Calculated properties

With r²SCAN, we obtain for an O atom (bonded to 1 In and 2 Ga; 2.84 Å from the defect) at an O vacancy holding one H (charge -1; as H on metal; the missing O was bonded to 1 In, 1 Ga and 1 Zn; nearest metals In at 1.7 Å, Ga at 1.8 Å, Zn at 2.1 Å, Zn at 2.8 Å and Ga at 3.1 Å) in a-InGaZnO4 (cooling rate 3 K/ps) (remark: such values missed their lab check; a learned potential made the glass; metals trap two of the electrons, and in HSE06 such forms are almost never as stable as charge +1) a quadrupole coupling C_Q of ¹⁷O of 3.87 MHz and a field-gradient asymmetry η of 0.27.

Calculations on the reaction Ge2H6 → GeH2(GeH3)* + H* (opening one of the surface's Si-O bonds) on dried amorphous SiO2 with 1.4 × 10¹⁴ free OH/cm² and strained, exposed surface Si (1.45 nm² cell) with r2SCAN+rVV10 (remark: one patch of a glass that a learned potential made; the slab has a lower form) yield a Bader charge of the reacting O atom at the transition state of -1.58 e, a Bader charge of the reacting Si atom at the transition state of 3.26 e, a Bader charge of the reacting Ge atom at the transition state of 1.11 e and a Bader charge of the reacting H atom at the transition state of -0.66 e.